Simulation summary

Task: estimate the GGA-PBEsol result for HfW2C2 [Immm].
Answer: density of states within about 0.2 eV of the Fermi energy 0.504 states/eV per atom, arithmetic mean of the Voigt and Reuss shear moduli 129.1 GPa, polycrystalline Young's modulus (Hill) 327.1 GPa, VRH Poisson's ratio 0.267, longitudinal sound velocity v<sub>l</sub> (polycrystalline) 5.195 km s⁻¹ and aggregate shear-wave velocity V<sub>S</sub> 2.928 km s⁻¹

Task: estimate the r2SCAN+SOC result for TiNbMg [Imm2, No. 44].
Answer: density of states within about 0.2 eV of the Fermi energy 0.613 states/eV per atom and mean magnitude of the group velocity on the Fermi surface 3.735 10⁵ m/s